Computed values

* diamond-cubic Ge in Fd-3m, Nb on Ge's site, neutral, 1 unpaired electron, Nb relaxed off the site, like an interstitial beside a vacancy: DFT-HSE06 (remark: rough, as its electronic state depends on the k-points) interatomic distance between Nb and the 6th nearest of the germanium atoms neighboring it or its starting position 2.67 Å, k_stretch(Nb–Ge) for the 6th closest Ge to Nb among those adjacent to it or to its initial site 3.4 eV/Å², interatomic distance between Nb and the 7th nearest of the germanium atoms neighboring it or its starting position 2.98 Å, k_stretch(Nb–Ge) for the 7th closest Ge to Nb among those adjacent to it or to its initial site 1.6 eV/Å², interatomic distance between Nb and the 8th nearest of the germanium atoms neighboring it or its starting position 2.99 Å, k_stretch(Nb–Ge) for the 8th closest Ge to Nb among those adjacent to it or to its initial site 2.0 eV/Å²